First-principles data

| Formula | Case | Functional | Remark | Result |
|---|---|---|---|---|
| initially bare Cu(111), then modified (added N: 4.6 per nm²) | recoil ejection of CuN from the surface, kick along the outward normal to the group CuN as a whole with ligands that it shared with its neighbours, which has 8 Cu-Cu, 1 Cu-N and 3 N-Cu bonds to the surface and whose Cu lies 0.27 Å below the highest atom, 0.66 nm² cell at 0 K | PBEsol on r2SCAN geometries | the same calculation in r2SCAN missed its lab check on differences between elements' cohesive energies | energy required to fully detach neutral CuN without re-optimisation of either fragment 7.62 eV |
| amorphous In-Zn oxide (In:Zn = 5:1) | H atom (neighbours In at 1.81 Å (which has 4 O), In at 2.09 Å (5 O); nearest O at 2.42 and 2.65 Å) at an O vacancy holding two H (charge +2; as one H on metal and a hydroxyl; the missing O was bonded to 3 In; nearest metals In at 1.9 Å, In at 2.2 Å, In at 2.7 Å, In at 3.1 Å and In at 3.3 Å) | r2SCAN meta-GGA | such values missed their lab check, which had only other elements; a learned potential made the glass | ²H NMR quadrupolar coupling parameter C_Q 0.049 MHz; asymmetry parameter η of the electric field gradient tensor 0.26 |
| bare Ru(0001) | band of the bend of CH bonded to two C and Ru (the 5th highest in wavenumber of 6 such; one mode per cell) at the reacting site before the step C5H5* → C5H4* + H* (earlier: Cp is adsorbed alone), 1.0 nm² cell | GGA-PBEsol | not checked against measurements | IR intensity per cell with the field normal to the surface 0.0 km/mol |
| oxygen vacancy in amorphous indium–gallium oxide (In:Ga atomic ratio 1:2) | model 4 (180 atoms/cell) | r2SCAN meta-GGA | a learned potential made the glass; not checked against measurements; the RPA puts such levels lower in energy | E<sub>C</sub> − ε(+2/0) with each charge state at its lowest-energy site -0.46 eV |